{"formula": "Ti2Pt2GaBi (001) surface", "sg": "I-42d, No. 122", "case": "half a layer of Pt termination above Ti, from the bulk band edges", "xc": "DFT (r2SCAN)", "E_vac − E_VBM [eV]": 4.60}